DFT results

Sr2CaRuSe6 (I4/m) was studied in PBEsol, where its density of states within about 0.2 eV of the Fermi level equals 0.608 states/eV per atom.
Within r2SCAN0, orthorhombic In5AlAs6 (#25) is found to have a computed smallest direct gap of 1.492 eV.
orthorhombic Ag2CuAl (#47) was studied in LAK (remark: doubtful: it relaxed to a cell whose proportions differ from the given one's by over 8%), where its volume equals 16.4 Å³/atom.
rhombohedral LaFeAl4Ge2 (#166) was studied in optPBE-vdW, where its volume equals 19.9 Å³/atom.
hexagonal Ca3BAsO3 (#194) was studied in PBEsol, where its long-wavelength refractive index (mean over directions) equals 2.305 and its birefringence (extraordinary less ordinary index) equals -0.144.
Within r2SCAN+rVV10, SiSe2 (Pa-3) is found to have a density of states within about 0.4 eV of the Fermi level of 0.351 states/eV per atom.
Within DD-r2SCANH+SOC, orthorhombic GaSc3InN5 (#44) is found to have a computed smallest direct gap of 2.377 eV.
Within TM, cubic NaLuRuH6 (#216) is found to have a mean electron effective mass of 0.69 m_e.
Within EV93, tetragonal MgBe4SSe4 (#119) (remark: doubtful) is found to have a hole mass (harmonic mean over directions) of 0.602 m_e.
rocksaline MgMoN2 ((10-10) plane strained biaxially by +4.5%) was studied in HSE06 (remark: without LO-TO splitting), where its highest zone-center phonon frequency equals 762 cm-1.
Within PBEsol, monoclinic Rb3Sc3TeSe5 (#8) is found to have a hole mass (harmonic mean over directions) of 0.356 m_e, a shear modulus (Hill average) of 24.71 GPa, a Young's modulus (Hill average) of 61.62 GPa, a highest zone-centre vibration of the computed cell of 264.5 cm⁻¹, an energy of mixing from RbScTe2 and RbScSe2 in the R-3m structure of 9.459 meV/atom and a Poisson's ratio (Hill average) of 0.247.
Within HSE06, monoclinic Ca2La4CoNi3 (#8) is found to have a density of states within about 0.2 eV of the Fermi level of 0.672 states/eV per atom.
PF5 (P63/mmc) (at 0.5 GPa) was studied in PET-MAD-S 1.6+D3(BJ) (machine-learned potential), where its volume equals 12.3 Å³/atom.
P2Sb2S3 (R-3m) was studied in r2SCAN+D3(BJ), where its density of states within about 0.2 eV of the Fermi level equals 0.210 states/eV per atom.
Within EAM (force field), tetragonal W3Mo (#123) is found to have a volume of 15.9 Å³/atom.
MgCd3Te4 (Pmm2) (+2.4% shear strain between [001] and [010]) was studied in HSE06, where its computed band gap equals 1.85 eV.
orthorhombic Ba2Ge3Sn (#25) was studied in rSCAN, where its density of states within about 0.2 eV of the Fermi level equals 0.418 states/eV per atom.
tetragonal Zr2VC3 (#139) was studied in MS0, where its formation energy equals -0.57 eV/atom.
tetragonal MgLa2Y (#99) ((001) in-plane biaxial strain of +1.6%, no out-of-plane cell relaxation) was studied in MACE-MPA-0 (machine-learned potential), where its lowest optical phonon at the zone centre (negative if imaginary) equals 59.15 cm⁻¹.
Within PBEsol, triclinic Ag4Zn2Si2Se3S5 (#1) (+3% [100] uniaxial strain) (remark: doubtful) is found to have a mean electronic relative permittivity of 7.380 and a long-wavelength refractive index (mean over directions) of 2.717.
tetragonal GaAl4P5 (#82) was studied in PBEsol, where its bulk modulus equals 87 GPa.
Within SCAN+rVV10, Si3Ge2Sn (P3m1) (-1.6% uniaxial strain along [0001]) is found to have a volume of 22.6 Å³/atom.
Within HISS+SOC, VGe2 (I4/mmm) is found to have a lowest optical phonon at the zone centre (negative if imaginary) of 166.6 cm⁻¹.
rhombohedral Ga4Al3N4As3 (#160) was studied in r²SCAN, where its formation energy equals -0.36 eV/atom.